monoclinic P21/c ZrO₂ with 12.5% cation-site Cr doping and 3.12% of O sites vacant for charge compensation (fully relaxed Zr₂₈Cr₄O₆₂ supercell, one special quasi-random structure) was studied in HSE (remark: not checked against measurements), where its computed band gap (counting any defect levels) equals 3.8 eV. A Zn atom (bonded to 4 O; to 5 O without the defect; 2.58 Å from the defect) at an O vacancy holding one H (charge +1; as H on metal; the missing O was bonded to 2 Ga and 2 Zn; nearest metals Ga at 1.8 Å, Zn at 2.1 Å, Ga at 2.4 Å, Zn at 2.6 Å and Ga at 3.4 Å) in amorphous Ga-Zn-O with Ga:Zn = 2:1 was studied in HSE06 on r2SCAN geometries (remark: such values missed their lab check; a learned potential made the glass), where its quadrupole coupling C_Q of ⁶⁷Zn equals -31.1 MHz. Within r²SCAN, an O atom (bonded to 3 In and 2 Zn; 2.63 Å from the defect) at interstitial H (charge -1; as H on metal; nearest metals Zn at 1.6 Å, Zn at 1.7 Å, In at 2.9 Å, In at 3.1 Å and Zn at 3.3 Å) in amorphous phase of In-Ga-Zn-O with 2:1:3 cation stoichiometry (remark: not checked against measurements; a learned potential made the glass; usually not the lowest form at this charge; without the cell's charged background, about 0.2 eV higher per unit of positive charge; with the core hole its sign may differ) is found to have an initial-state O 1s binding-energy shift (relative to its element's mean in the defect-free film) of 0.17 eV and an initial-state O 1s binding-energy shift (relative to the same atom without the defect) of -0.21 eV. Within RPBE//rev-vdW-DF2, the reaction CH2CH2OH* → CH2CHOH* + H* on Cu(111) is found to have an activation barrier from the adsorbed reactant of 0.97 eV. Within r²SCAN, a Ga atom (bonded to 5 O; 3.99 Å from the defect) at an O vacancy (charge 0; the missing O was bonded to 4 Ga; nearest metals Ga at 1.4 Å, Ga at 2.0 Å, Ga at 2.1 Å, Ga at 2.2 Å and Ga at 3.4 Å) in amorphous Ga2O3 (remark: such values missed their lab check; a learned potential made the glass) is found to have a quadrupole coupling C_Q of ⁷¹Ga of -23.3 MHz and a field-gradient asymmetry η of 0.86. Within a mean-field microkinetic model on rev-vdW-DF2 (worse than guessing on published processes), Nb(CH₃O)₅/SiH₃Cl thermal ALD of NbSi₂ (Nb(CH₃O)₅ dosed first) on Si-terminated NbSi₂(101̄2) (doses: 10 Pa for 2 s then 100 Pa for 10 s, with 5 s purges) (remark: this model missed its lab check; growth from the precursor alone may be false; the model has no sink for the precursor's carbon, so any that stays limits growth; some by-products' volatility is assumed; saturation is unsure, as dense layers rebuild the surface; no growth of NbSi2, with solid SiC favoured; that may be false, as this functional puts deposition too far uphill) is found to have a net Nb growth per cycle (200 °C) of 0.00 atoms/nm² and a net Si growth per cycle (200 °C) of 0.00 atoms/nm². a slab model of the orthorhombic Pca21 Hf₀.₅Zr₀.₅O₂ (111) surface (free-standing, 2 cation layers) (polar c axis, layer-by-layer Hf/Zr ordering, coverage of 4 H₂O on each face with 1 H⁺ relocated from the positive to the negative face, both per 45 Å²) was studied in one-shot HSE06 on r2SCAN+rVV10 orbitals and geometries (remark: not checked against measurements), where its surface energy (mean of both faces, relative to the crystal and free H2O at 0 K) equals -0.2 J/m², its energy relative to the bulk monoclinic (P21/c) phase and free H2O at 0 K equals -55.2 meV per cation, its energy of the crystal that it was cut from relative to the bulk monoclinic (P21/c) phase equals 66.1 meV per cation and its energy change from the bare film (per cell, taking up H2O, negative if favorable) equals -7.705 eV. An O atom (of a hydroxyl; neighbours Zn at 1.96 Å (which has 5 O), Zn at 2.05 Å (4 O), In at 2.25 Å (5 O); H at 0.976 Å; 0.98 Å from the defect) at interstitial H (charge +1; as a hydroxyl; nearest metals Zn at 2.3 Å, Zn at 2.5 Å, In at 2.7 Å, Zn at 2.7 Å and In at 2.9 Å) in amorphous In-Zn-O with In:Zn = 1:1 was studied in LAK on r2SCAN geometries (remark: such values missed their lab check; a learned potential made the glass; includes a lasting rearrangement of the glass), where its quadrupole coupling C_Q of ¹⁷O equals -5.87 MHz and its field-gradient asymmetry η equals 0.44. Within r2SCAN+rVV10, polar orthorhombic (Pca21) ZrO2 with Mg on 3.12% of the cation sites and compensating vacancies on 1.56% of the O sites ((001) film at -2% biaxial strain, one quasi-random Zr31MgO63 cell, uniform polarization reversal through the tetragonal structure) is found to have a mean travel of the anions relative to the cations of 0.570 Å and an effective charge of an anion over its travel of -2.04 e. a two-atom system of uncharged Ru and Lu in free space (spin-polarized (unrestricted), lowest state found) was studied in scalar-relativistic r2SCAN, where its expectation value of S² (0.35 Å apart) equals 0.76, its expectation value of S² (0.4 Å apart) equals 3.76, its expectation value of S² (0.45 Å apart) equals 0.75, its expectation value of S² (0.5 Å apart) equals 0.75, its expectation value of S² (0.6 Å apart) equals 0.75 and its expectation value of S² (0.7 Å apart) equals 0.76. Within optB88-vdW//r2SCAN+rVV10, Mo(C6H6)2 adsorbed on a full inhibitor layer of aniline (bound by aniline → C6H6N* + ½ H2; 4.5 per nm²), less one molecule per cell, on pristine TiN(100) (supercell area of 1.78 nm²) (remark: not checked against measurements; a structure isn't fully relaxed) is found to have a molecular adsorption energy (negative if bound) of -0.98 eV. The etch step HCl(g) → Cl (on 2 Sr) + H (on 1 OH) (HCl splitting its H-Cl bond, starting over Sr and O) on hydroxylated tetragonal SrTiO3(001), SrO-ended, with 3.3 OH that bridge two Sr and 3.3 lattice OH per nm² (cell area 1.21 nm²) was studied in ωB97M-V//r2SCAN+rVV10 (remark: not checked against measurements; the surface is metastable, as it has a lower form), where its reaction energy (from the separated reactants to the product) equals -1.75 eV and its energy of the same dissociation (from the separated reactants to its lowest product found, which may be bonded otherwise than in the equation) equals -2.15 eV. orthorhombic Na₃B₂₀ (Cmmm) (r2SCAN-optimized geometry with lattice parameters c < a < b) was studied in HSE06 + Boltzmann transport with a constant mean free path (remark: the same calculation in r2SCAN missed its lab check; a component's sign depends on the scattering that is assumed; so anisotropic that a polycrystal's value can lie far from the mean), where its ordinary weak-field Hall coefficient at 295 K (negative if electron-like) (field along a) equals 40.9 ×10⁻¹⁰ m³/C, its ordinary weak-field Hall coefficient at 295 K (negative if electron-like) (field along b) equals 11.2 ×10⁻¹⁰ m³/C, its ordinary weak-field Hall coefficient at 295 K (negative if electron-like) (field along c) equals -1.64 ×10⁻¹⁰ m³/C and its ordinary weak-field Hall coefficient at 295 K (negative if electron-like) (averaged over directions) equals 16.8 ×10⁻¹⁰ m³/C. the gas-phase reaction CH3C(CH3)C(CH3)CH3 → dmbd + H2 (dmbd: 2,3-dimethylbutadiene) was studied in ωB97M(2)//PBE0-D3(BJ) (remark: not checked against measurements), where its reaction enthalpy at 298 K equals 116.4 kJ/mol. Within r2SCAN+rVV10, Be-doped polar orthorhombic Hf₀.₅Zr₀.₅O₂ (Pca2₁) with Be on 3.12% of cation sites and charge-compensating vacancies on 1.56% of O sites ((001) film, biaxial strain ε = 0%, one quasi-random cation arrangement in a Zr₁₆Hf₁₅BeO₆₃ cell) is found to have a mean Born effective charge of Be of 1.96 e, a mean Born effective charge of Hf of 5.22 e, a mean Born effective charge of Zr of 5.30 e and a mean Born effective charge of O of -2.62 e. a two-atom system of uncharged Ni and Nb in free space (head-on approach along the lowest potential curve found, at the stated c.m. energy) was studied in scalar-relativistic PBE0 (remark: not checked against measurements), where its distance of closest approach (at 1000 eV) equals 0.601 Å and its distance of closest approach (at 3000 eV) equals 0.4213 Å. The reaction [C4H12NSi]* + Ru(tmm)(CO)3 → [C4H12NSi]Ru(tmm)(CO)2* + CO (Ru(tmm)(CO)3 = tricarbonyl(trimethylenemethane)ruthenium) at a full inhibitor layer of bis(dimethylamino)dimethylsilane (bound by SiMe2(NMe2)2 + H* → SiC4H12N* + C2H7N; 1.9 per nm²) on disordered RuO₂ layer on Ru(0001), with 3.8 OH per nm² (a model of ruthenium's native oxide) (supercell area of 1.57 nm²) was studied in optB88-vdW//r2SCAN+rVV10 (remark: not checked against measurements; its electronic state is in doubt; one patch of a glass that a learned potential made), where its reaction energy (from the separated reactants to the adsorbed products) equals 0.66 eV and its reaction energy (from the separated reactants to the separated products) equals 0.69 eV. La-doped polar orthorhombic Hf₀.₅Zr₀.₅O₂ (Pca2₁) with La on 6.25% of cation sites and charge-compensating vacancies on 1.56% of O sites ((111) film, biaxial strain ε = 0%, one quasi-random cation arrangement in a Hf₁₅Zr₁₅La₂O₆₃ cell) was studied in r2SCAN+rVV10 (remark: not checked against measurements), where its computed band gap (counting any defect levels) equals 3.9 eV. Within ωB97M(2)//PBE0-D3(BJ), the gas-phase reaction CH3NHCH2CH2N(CH3)CH3 → CH3NHCHCH2 + HN(CH3)2 (remark: the same calculation in ωB97M-V missed its lab check on main-group barriers) is found to have an activation enthalpy at 298 K (one step) of 260.8 kJ/mol. Within ωB97M-V//ωB97X-D3(BJ), gaseous SeCl(OiPr) (name: chloro(isopropoxo)selenium) (remark: the ion is at best metastable) is found to have a change in the cation's energy on relaxing from the neutral's geometry of -0.36 eV. wurtzite AlN with Hf on 6.25% of the cation sites and compensating vacancies on 2.08% of the cation sites ((0001) film at +1% biaxial strain, one quasi-random Al44Hf3N48 cell) was studied in r2SCAN+rVV10, where its density equals 3.839 g/cm³, its effective polar phonon frequency (perpendicular to c) equals 636 cm-1 and its effective polar phonon frequency (along c) equals 568 cm-1. V_O–N complex near the a-Al₂O₃/a-InGaZnO₄ interface (z = 1.2 Å into amorphous Al₂O₃, with z = 0 at interface 1) was studied in HISS (remark: one site in one model; one charge is only metastable; the glass itself may hold the carrier; includes a wider rearrangement of the stack; the same calculation in HSE06 missed its lab check), where its transition level above valence band of amorphous InGaZnO4 (+2/+1) equals 3.67 eV. the gas-phase dissociative electron attachment e⁻ + CaI2 → CaI⁻ + I was studied in r2SCAN-D4//ωB97X-D3(BJ) (remark: not checked against measurements), where its thermochemical threshold energy at 0 K equals 2.57 eV. F in place of one Si atom 5.1 Å below the Si/Ti-terminated Ti5Si3(0001) surface (F relaxes off the site) was studied in rev-vdW-DF2 (remark: run without spin, though it may be magnetic), where its height of F above the clean surface's top atoms equals -5.66 Å, its displacement of F from the lattice site equals 0.94 Å, its distance from F to the nearest Ti equals 2.08 Å, its Bader charge of F equals -0.87 e and its largest displacement of a host atom equals 0.15 Å. Within r²SCAN, the fcc Cu(111) / 1 atomic plane of hcp Ti(0001) / fcc Cu(111) junction (listed from the bottom up, matched at 4:3:4 surface cells, strained by up to 0.4%, each crystal's close-packed rows turned from the last one's by 30° then 30°, the two leads twinned) (remark: this method missed its lab check; an idealized interface; a layer is distorted or partly rebuilt) is found to have a work of adhesion (between the lower Cu and the Ti) of 3.32 J/m² and a work of adhesion (between the Ti and the upper Cu) of 3.68 J/m². An inhibitor layer of pivalic acid (bound by tBuCOOH → C5H9O* + O* + ½ H2) on Mo(110) (clean surface) (supercell area of 1.54 nm²) was studied in optB88-vdW//r2SCAN+rVV10 (remark: r2SCAN+rVV10 missed its lab check on layers' densities and losses; the first product reacted further), where its saturation coverage (until sites run out or further molecules gain over 2.0 eV less than the first) equals 2.6 molecules per nm². an O vacancy near the interface of nitrided SiO2 on the polar faces of 4H-SiC (2.3 Å into the amorphous SiO2 from interface 2, the C face, (000-1), of 4H-SiC against nitrided SiO2, at a site bonded to 2 Si) was studied in HSE (remark: one site in one model), where its net spin moment (charge state +2) equals 0.00 μB and its shortest distance across the vacancy, Si-Si (charge state +2) equals 4.39 Å. Within r2SCAN+rVV10, an m-HfO₂ (1̄11) slab in vacuum (P21/c, 6 cation layers) (2×1 cell, bare, doped with 1 Si for Hf per 87 Å² cell, dopants in the second cation layer) (remark: not checked against measurements) is found to have a mean effective coordination number of Si of 4.7, a mean bond length of Si of 1.775 Å, a mean Bader charge of Si of 3.18 e and a mean change in the bond vectors far from the dopants of 0.02 Å. Within transition-state theory with Eckart tunneling on CCSD(T)//ωB97X-D3(BJ), SiH(CH₃)₃ + N₂H₄ → Si(CH₃)₃(NHNH₂) + H₂ (gas-phase protonolysis) (remark: the same calculation in ωB97M-V missed its lab check on rates) is found to have a log10 of the rate constant in cm³ molecule⁻¹ s⁻¹ (100 °C, high-pressure limit) of -38.1, a log10 of the rate constant in cm³ molecule⁻¹ s⁻¹ (200 °C, high-pressure limit) of -33.1, a log10 of the rate constant in cm³ molecule⁻¹ s⁻¹ (300 °C, high-pressure limit) of -29.7 and a log10 of the rate constant in cm³ molecule⁻¹ s⁻¹ (400 °C, high-pressure limit) of -27.4. Interstitial yttrium (Yᵢ) in silicon (N↑ − N↓ equivalent to 0 μB at q = +3 and 1 μB at q = +2) was studied in DD-r2SCAN, where its transition level above valence band (+3/+2) equals 0.21 eV and its transition level below conduction band (+3/+2) equals 0.94 eV. Within B2GP-PLYP-D3(BJ)//ωB97X-D3(BJ), the electron-induced loss of a singly charged hydrogen cation from gas-phase RhH₂F leaving neutral RhHF and 2 free electrons (remark: not checked against measurements; a species has a lower, rearranged form) is found to have a thermochemical threshold energy at 0 K of 16.29 eV. the gas-phase dissociative ionization e⁻ + AlI2 → AlI⁺ + I + 2 e⁻ was studied in CCSD(T)//ωB97X-D3(BJ) (remark: not checked against measurements), where its thermochemical threshold energy at 0 K equals 10.31 eV.